- Y2PdAg (space group P4/mmm), neutral Y self-interstitial, periodic cell with 32 atoms: TASK DOS within ~0.4 eV of E_F 0.581 states/eV per atom
- NbVAs2Te2 (space group C2/c): LDA DOS within ~0.4 eV of E_F 0.722 states/eV per atom, spin polarisation in the vicinity of the Fermi level 33.34 %, max. atomic spin moment m_s 1.079 μB
- CuPSe (space group Pnma), Zn incorporated on the Cu sublattice, 1 of 8 replaced: PET-OMat-S (machine-learned potential) energy of substitution -0.3 eV
- TiMo6 (space group Fmmm), (100) surface plane, film thickness 7.8 Å: EAM (force field) surface energy 2.3 J/m²
- Nb5MoC3N3 (space group P3m1), neutral missing N atom (site 3 of 3), relative to the pure elements, supercell of 48 atoms: MACE-MPA-0 (machine-learned potential) defect formation energy 1.1 eV
- NaMgIrH6 (space group F-43m), Mn incorporated on the Ir sublattice, 1 of 4 replaced: PBEsol total magnetic moment per cell 2 μB, max. atomic spin moment m_s 1.989 μB
- Hf4VS8Se2 (space group Cm), 2D sheet, layer count 2: r2SCAN+D3(BJ) net spin moment 0.1 Bohr magnetons per atom
- BaIn2Te4 (space group I422): HSE06 cell parameter a 8.667 Å, c-axis lattice parameter 7.146 Å
- Gd2B3C2 (space group Cmmm): PBEsol DOS within ~0.2 eV of E_F 0.327 states/eV per atom, spin polarisation in the vicinity of the Fermi level -6.04 %, max. atomic spin moment m_s 6.924 μB
- Cu7BiO12 (space group Im-3), neutral C at an interstitial site, periodic cell with 40 atoms: HISS DOS within ~0.4 eV of E_F 0.170 states/eV per atom
- Cs2CoS2F (space group P-3m1), neutral missing S atom, relative to the pure elements, supercell of 24 atoms: BEEF-vdW (remark: doubtful: it includes the strain energy of another functional's geometry) defect formation energy 1.9 eV
- LaZnIn (space group P6_3mc): vdW-DF2 DOS within ~0.4 eV of E_F 0.374 states/eV per atom
- HfSnS4 (space group P2_1/m), 2D sheet, layer count 2: HSE12 E_vac − E_CBM 4.9 eV
- RaSr3S4 (space group Cmmm), neutral missing Sr atom (site 1 of 2), relative to the pure elements, supercell of 32 atoms: r2SCAN+D4 defect formation energy 8.3 eV
- ZrTaIr6 (space group P4/mmm), neutral Zr-on-Ir antisite defect (site 1 of 2), relative to the pure elements, supercell of 32 atoms: r²SCAN defect formation energy 1.0 eV
- Ti2RuAu (space group P4/mmm), (110) surface, 6.4 Å film: r²SCAN surface energy 1.8 J/m²